Computed values

r²SCAN+D3(BJ) predicts that Sr2ZnPAs (P21/m) has a hole mass (harmonic mean over directions) of 0.225 m_e.

r²SCAN+D3(BJ) predicts that calcium pyroantimonate (C2/m) has a hole mass (harmonic mean over directions) of 2.401 m_e.

optB88-vdW gives scandium orthoarsenate (I41/a) (remark: doubtful) a hole mass (harmonic mean over directions) of 1.614 m_e.

PBEsol predicts that HgPb3Se2Te2 (R-3m) (remark: doubtful: the gap is so narrow that the bands may be inverted) has a hole mass (harmonic mean over directions) of 1.240 m_e.

PBEsol predicts that Al3InMg2O8 (R-3m) (remark: doubtful) has a hole mass (harmonic mean over directions) of 1.749 m_e.

HSE06 gives TlIn4Br5 (Immm) (remark: doubtful) a hole mass (harmonic mean over directions) of 0.356 m_e.

LDA gives Ca2Cl2Te (P-3m1) a hole mass (harmonic mean over directions) of 0.571 m_e, a shear modulus (Hill average) of 21.14 GPa, a Young's modulus (Hill average) of 55.60 GPa, an elastic constant C11 of 70.82 GPa and an elastic constant C12 of 36.66 GPa.

HSE06 predicts that Ge3Si3Sn2 (Cm) has a hole mass (harmonic mean over directions) of 0.121 m_e and an energy of mixing from Ge5Si3 and Sn5Si3 in the Cm structure of 16.27 meV/atom.

r²SCAN+D3(BJ) gives CLi2S3 (P21/m) a hole mass (harmonic mean over directions) of 1.455 m_e.

r2SCAN predicts that AgCdLaSb2 (P3m1) has a hole mass (harmonic mean over directions) of 0.181 m_e.

LDA predicts that Cd2Pb4Se5Te (P-3m1) (remark: doubtful: the gap is so narrow that the bands may be inverted) has a hole mass (harmonic mean over directions) of 0.194 m_e.

r²SCAN+D3(BJ) gives Hf2S3Se3Zr (P3m1) a hole mass (harmonic mean over directions) of 0.285 m_e.

mTASK gives CdHg4Mg2Te7 (R3m) a hole mass (harmonic mean over directions) of 0.148 m_e.

r²SCAN+rVV10 predicts that GeSb4Se7 (P-3m1) (remark: doubtful: the gap is so narrow that the bands may be inverted) has a hole mass (harmonic mean over directions) of 0.170 m_e.

PBEsol gives AlIn2N5Sc2 (R3m) a hole mass (harmonic mean over directions) of 0.562 m_e.

r2SCAN predicts that Ba2LuAsO6 (Fm-3m) (remark: doubtful) has a hole mass (harmonic mean over directions) of 1.720 m_e.

r²SCAN+D3(BJ) predicts that Cd4MgS5 (Imm2) has a hole mass (harmonic mean over directions) of 0.471 m_e.

r²SCAN+rVV10 predicts that MgHg2Zn3S6 (Cm) has a hole mass (harmonic mean over directions) of 0.450 m_e.

PBEsol predicts that BeHgS2 (Pmc21) has a hole mass (harmonic mean over directions) of 0.442 m_e, a shear modulus (Hill average) of 32.20 GPa, a Young's modulus (Hill average) of 84.53 GPa, a Poisson's ratio (Hill average) of 0.313 and a longitudinal speed of sound in a polycrystal of 4.435 km/s.

BLYP predicts that ZnSc2O4 (Fd-3m) has a hole mass (harmonic mean over directions) of 0.988 m_e.

PBEsol gives K2SnBrI3 (Immm) a hole mass (harmonic mean over directions) of 0.103 m_e.

BEEF-vdW predicts that INbO6Tl2 (R3m) has a hole mass (harmonic mean over directions) of 0.868 m_e, an elastic constant C11 of 64.90 GPa, an elastic constant C12 of 32.08 GPa, an elastic constant C13 of 8.85 GPa, an elastic constant C33 of 52.44 GPa and an elastic constant C44 of 4.83 GPa.

r2SCAN predicts that GeSe2Sr (Cm) has a hole mass (harmonic mean over directions) of 0.326 m_e.

sX-LDA predicts that Li2BiAsO6 (C2) (remark: doubtful) has a hole mass (harmonic mean over directions) of 2.721 m_e.